Computed values

DFT (r2SCAN) run on (001) scheelite-type yttrium orthoarsenate surface, 8.4 Å thick film finished: CBM depth below vacuum = 3.2 eV